Computed values

DFT-PBEsol run on Hf2ZrGeO8 (space group No. 10) finished: mean distance from the Zr site to its 6 nearest neighbours = 2.087 Å